{"compound": "FeAl₂", "space_group": "Fddd", "system": "at 600 K", "method": "r²SCAN", "lattice thermal conductivity (a) [W/(m K)]": 7.3, "lattice thermal conductivity (b) [W/(m K)]": 7.0, "lattice thermal conductivity (c) [W/(m K)]": 7.9}
{"compound": "LiMnFeO₄", "space_group": "Imma", "system": "at 300 K", "method": "r²SCAN+U", "lattice thermal conductivity (a) [W/(m K)]": 22, "lattice thermal conductivity (b) [W/(m K)]": 18, "lattice thermal conductivity (c) [W/(m K)]": 19}
{"compound": "InAsO₃", "space_group": "R3m", "system": "at 300 K", "method": "r²SCAN", "lattice thermal conductivity [W/(m K)]": 6.9, "isotopically pure lattice thermal conductivity [W/(m K)]": 6.9, "lattice thermal conductivity in 100 nm grains [W/(m K)]": 4.0, "lattice thermal diffusivity [mm²/s]": 3.3, "isochoric heat capacity [MJ/(m³ K)]": 2.07, "heat capacity weighted anharmonic linewidth percent of frequency": 3.4}
{"compound": "FeGeF₆", "space_group": "P-1", "system": "at 300 K", "method": "r²SCAN+U", "lattice thermal conductivity [W/(m K)]": 4.4, "isotopically pure lattice thermal conductivity [W/(m K)]": 4.4, "lattice thermal conductivity in 100 nm grains [W/(m K)]": 3.6, "lattice thermal diffusivity [mm²/s]": 1.6, "isochoric heat capacity [MJ/(m³ K)]": 2.75, "heat capacity weighted anharmonic linewidth percent of frequency": 3.3}
{"compound": "Nb₅B₆", "space_group": "Cmmm", "system": "at 600 K", "method": "r²SCAN", "remark": "metallic, and in good metals electrons carry most of the heat; by r2SCAN, their part is 59 W/(m K) at 300 K; the lattice part leaves out scattering by electrons, so may be too high", "lattice thermal conductivity [W/(m K)]": 40, "isotopically pure lattice thermal conductivity [W/(m K)]": 42, "lattice thermal conductivity in 100 nm grains [W/(m K)]": 23, "lattice thermal diffusivity [mm²/s]": 12, "isochoric heat capacity [MJ/(m³ K)]": 3.48, "heat capacity weighted anharmonic linewidth percent of frequency": 0.72}
{"compound": "Ba₆TeSe₃S₂", "space_group": "C2/m", "system": "at 600 K", "method": "r²SCAN+rVV10", "lattice thermal conductivity [W/(m K)]": 1.6, "isotopically pure lattice thermal conductivity [W/(m K)]": 1.6, "lattice thermal conductivity in 100 nm grains [W/(m K)]": 1.2, "lattice thermal diffusivity [mm²/s]": 1.4, "isochoric heat capacity [MJ/(m³ K)]": 1.14, "heat capacity weighted anharmonic linewidth percent of frequency": 5.0}
{"compound": "PtCr₂O₈", "space_group": "C2/m", "system": "at 300 K", "method": "r²SCAN+rVV10", "lattice thermal conductivity (a) [W/(m K)]": 2.7, "lattice thermal conductivity (b) [W/(m K)]": 7.3, "lattice thermal conductivity (c) [W/(m K)]": 1.1}
{"compound": "KDyS₂", "space_group": "R-3m", "system": "at 600 K", "method": "r²SCAN+rVV10", "lattice thermal conductivity (a) [W/(m K)]": 2.9, "lattice thermal conductivity (b) [W/(m K)]": 2.9, "lattice thermal conductivity (c) [W/(m K)]": 1.5}